Computed values

When TiAlC [P4/nmm] is calculated with DFT (PBEsol), the B_0 is 157 GPa.

When trigonal ScLaCN2O2 [P3m1] is calculated with DFT (PBEsol), the B_0 is 119 GPa.

When rhombohedral InLu3C6N12 [R3] is calculated with DFT (PBEsol), the B_0 is 83 GPa.

When hexagonal Sc4CuC2S [P-6m2] is calculated with DFT (PBEsol), the B_0 is 113 GPa.

We ran DFT (PBEsol) on tetragonal PdO [P42/mmc] and found that its B_0 is 183 GPa.

When orthorhombic HfCuInSe3 [Cmcm] is calculated with PET-OMat-S (machine-learned potential), the B_0 is 37 GPa.

Experiment gives Mg2GeO4 (olivine, Pnma) a bulk modulus of 120 GPa (single crystal, 298 K, adiabatic). We ran AM05 on tetragonal Mg2GeO4 [I-42m] and found that its B_0 is 71 GPa.

When RuPdSi2 [Pmc21] is calculated with PET-OMat-S (machine-learned potential), the B_0 is 181 GPa.

We ran PET-OMAD-S (machine-learned potential) on cubic RhNaTl2F6 [Fm-3m] and found that its B_0 is 47 GPa.

When tetragonal ZnZr2Sc [I-4m2] is calculated with PET-OMAD-S (machine-learned potential) (remark: doubtful: the cell is unstable against strain in DFT), the B_0 is 78 GPa.

We ran PET-OMat-S (machine-learned potential) on rhombohedral InLaSe2 [R3m] and found that its B_0 is 31 GPa.

We ran PET-MAD-S 1.6 (machine-learned potential) on InGaBSb3 [Imm2] and found that its B_0 is 58 GPa.

We ran PET-MAD-S 1.6+D3(BJ) (machine-learned potential) on rhombohedral ordered In0.2Al0.8N [R-3m] and found that its B_0 is 251 GPa.

When monoclinic Sr6SeTe5 [C2/m] is calculated with DFT (PBEsol), the B_0 is 37 GPa.

We ran DFT (PBEsol) on triclinic ordered MgSi0.5Ge0.5P0.5Sb1.5 [P1] and found that its B_0 is 50 GPa.

We ran PET-OMAD-S (machine-learned potential) on cubic AuPtNb6 [Pm-3] and found that its B_0 is 188 GPa.

When tetragonal SnZnNa2Te4 [I-4] is calculated with MACE-MPA-0 (machine-learned potential), the B_0 is 16 GPa.

We ran EAM (force field) on monoclinic Ni5Fe3 [P2/m] and found that its B_0 is 149 GPa.

We ran DFT (PBEsol) on Hf3TaC4 [Pmmm] and found that its B_0 is 279 GPa.

We ran CHGNet 0.3.0 (machine-learned potential) on rhombohedral VBaO2 [R-3m] (remark: not the ground state) and found that its B_0 is 97 GPa.

We ran DFT (PBEsol) on trigonal Zn2Au2SrMg [P-3m1] and found that its B_0 is 66 GPa.

When tetragonal In3AlBa [I4mm] is calculated with PET-OMAD-S (machine-learned potential), the B_0 is 41 GPa.

We ran SevenNet-0 (machine-learned potential) on Ca2MgNAs [P4/mmm] and found that its B_0 is 72 GPa.

When rhombohedral Al4In3P7 [R3m] is calculated with PET-OMAD-S (machine-learned potential), the B_0 is 74 GPa.

When cubic ordered SrSe0.25S0.75 [Pm-3m] is calculated with DFT (PBEsol), the B_0 is 51 GPa.

When tetragonal Al7AgLa2 [P-4m2] is calculated with PET-MAD-S 1.6 (machine-learned potential), the B_0 is 80 GPa.

When ZrRuTe [F-43m] is calculated with PET-MAD-S 1.6 (machine-learned potential), the B_0 is 142 GPa.

We ran PET-OMat-S (machine-learned potential) on orthorhombic AgCuW10 [Immm] and found that its B_0 is 250 GPa.

We ran DFT (PBEsol) on monoclinic InSi3C3N [Pm] and found that its B_0 is 200 GPa.

When tetragonal AlPS4 [I-4] is calculated with PET-OMAD-S (machine-learned potential), the B_0 is 24 GPa.

We ran MACE-MPA-0 (machine-learned potential) on triclinic CdCu2SiS2TeSe [P1] and found that its B_0 is 57 GPa.

We ran HSE06 hybrid DFT on rhombohedral Pd3Sr2Ge [R-3m] and found that its B_0 is 78 GPa.